Calculated properties

Calculations on BaRuZnGa2 [P4/mmm] with DFT-r2SCAN yield a Ba-5d N(E_F) per eV per Ba atom of 0.58, a Ru-4d N(E_F) per eV per Ru atom of 0.23, a Zn-3d N(E_F) per eV per Zn atom of 0.008, a Ga-4s N(E_F) per eV per Ga atom of 0.007 and a Ga-4p N(E_F) per eV per Ga atom of 0.19.
Calculations on Na5V3F12 [P-62m] with r2SCAN+U yield a V-3d N(E_F) per eV per V atom of 1.75 and a F-2p N(E_F) per eV per F atom of 0.049.
Calculations on YB6 (yttrium hexaboride) [Pm-3m] with DFT-r2SCAN yield an Y-4d N(E_F) per eV per Y atom of 0.40 and a B-2p N(E_F) per eV per B atom of 0.060.
With DFT-r2SCAN, we obtain for NiPd6Sn [P4/mmm] a Ni-3d N(E_F) per eV per Ni atom of 1.51, a Pd-4d N(E_F) per eV per Pd atom of 0.77, a Sn-5s N(E_F) per eV per Sn atom of 0.11 and a Sn-5p N(E_F) per eV per Sn atom of 0.22.
With DFT-r2SCAN, we obtain for HfAgZn11 [C2/m] a Hf-5d N(E_F) per eV per Hf atom of 0.86, an Ag-4d N(E_F) per eV per Ag atom of 0.030 and a Zn-3d N(E_F) per eV per Zn atom of 0.006.
Calculations on Ta2Ni9Au [P4/mmm] with DFT-r2SCAN yield a Ta-5d N(E_F) per eV per Ta atom of 0.17, a Ni-3d N(E_F) per eV per Ni atom of 0.21 and an Au-5d N(E_F) per eV per Au atom of 0.20.
With DFT-r2SCAN, we obtain for Mg3Ag2Zn2P4 [P-3m1] an Ag-4d N(E_F) per eV per Ag atom of 0.025, a Zn-3d N(E_F) per eV per Zn atom of 0.002 and a P-3p N(E_F) per eV per P atom of 0.057.
Calculations on CsPb(CO3)2 [C2/c] with DFT-r2SCAN yield a Pb-6s N(E_F) per eV per Pb atom of 0.56, a Pb-6p N(E_F) per eV per Pb atom of 0.026, a C-2p N(E_F) per eV per C atom of 0.014 and an O-2p N(E_F) per eV per O atom of 0.28.
Calculations on UPb [I41/amd] with DFT-r2SCAN yield a U-6d N(E_F) per eV per U atom of 0.68, a U-5f N(E_F) per eV per U atom of 0.82, a Pb-6s N(E_F) per eV per Pb atom of 0.034 and a Pb-6p N(E_F) per eV per Pb atom of 0.36.
Calculations on La4YSc3Se8 [R-3m] with DFT-r2SCAN yield a La-5d N(E_F) per eV per La atom of 0.80, a La-4f N(E_F) per eV per La atom of 0.21, an Y-4d N(E_F) per eV per Y atom of 0.58, a Sc-3d N(E_F) per eV per Sc atom of 0.98 and a Se-4p N(E_F) per eV per Se atom of 0.066.
Calculations on Sr4NiSn8 [Pmm2] with DFT-r2SCAN yield a Sr-4d N(E_F) per eV per Sr atom of 0.42, a Ni-3d N(E_F) per eV per Ni atom of 0.47, a Sn-5s N(E_F) per eV per Sn atom of 0.062 and a Sn-5p N(E_F) per eV per Sn atom of 0.48.
Calculations on Ag3In [Pmm2] with DFT-r2SCAN yield an Ag-4d N(E_F) per eV per Ag atom of 0.041, an In-5s N(E_F) per eV per In atom of 0.089 and an In-5p N(E_F) per eV per In atom of 0.39.
Calculations on CaRhPtGa2 [I-4m2] with DFT-r2SCAN yield a Ca-3d N(E_F) per eV per Ca atom of 0.34, a Rh-4d N(E_F) per eV per Rh atom of 0.39, a Pt-5d N(E_F) per eV per Pt atom of 0.16, a Ga-4s N(E_F) per eV per Ga atom of 0.061 and a Ga-4p N(E_F) per eV per Ga atom of 0.35.
With DFT-r2SCAN, we obtain for CuZrVS4 [Imma] a Cu-3d N(E_F) per eV per Cu atom of 0.16, a Zr-4d N(E_F) per eV per Zr atom of 0.10, a V-3d N(E_F) per eV per V atom of 1.39 and a S-3p N(E_F) per eV per S atom of 0.13.
With DFT-r2SCAN, we obtain for Ti5Sn2P2 [Cmce] a Ti-3d N(E_F) per eV per Ti atom of 0.54, a Sn-5s N(E_F) per eV per Sn atom of 0.015, a Sn-5p N(E_F) per eV per Sn atom of 0.14 and a P-3p N(E_F) per eV per P atom of 0.034.
Calculations on CaZnGa6 [P4/mmm] with DFT-r2SCAN yield a Ca-3d N(E_F) per eV per Ca atom of 0.17, a Zn-3d N(E_F) per eV per Zn atom of 0.008, a Ga-4s N(E_F) per eV per Ga atom of 0.055 and a Ga-4p N(E_F) per eV per Ga atom of 0.19.